Simulation summary

Compound & Case & Theory & Remark & Result \\
\hline
Ge on Si's site near the interface of HfO2/SiO2 on Si(001) & 0.7 Å into the amorphous SiO2 from interface 2, the first interface of SiO2 with HfO2, at a site bonded to 4 O & HISS & one site in one model; includes a wider rearrangement of the stack; not converged with the cell's size; the same calculation in HSE06 missed its lab check & transition level above valence band of Si (0/-2) 0.40 eV \\
O vacancy with added H and Cl near the interface of SiO2 on Si(001) (model 2) & distance from interface 1 into the Si: 0.8 Å & HISS & one site in one model; a metastable level in HSE06; the same calculation in HSE06 missed its lab check & transition level above valence band of Si (+2/+1) 0.32 eV \\